Computed values

| Crystal | Space group | Method | Volume per atom [A^3/atom] |
|---|---|---|---|
| NaRhSe2 | No. 164 | GGA-PBEsol | 20.1 |
| Al5CrO6(OH)6 | No. 8 | r2SCAN+U | 8.2 |
| Hf3TeS5 | No. 156 | r2SCAN meta-GGA | 24.9 |
| AgCuBr2 | No. 122 | HSEsol | 25.5 |
| RbBa4Sb3O | No. 140 | r2SCAN+rVV10 | 36.7 |
| GaWCl6 | P21/m | r2SCAN+U+rVV10 | 27.8 |
| BaCa2 | No. 194 | r2SCAN meta-GGA | 49.6 |
| CrV2O4 | No. 109 | r2SCAN meta-GGA | 9.6 |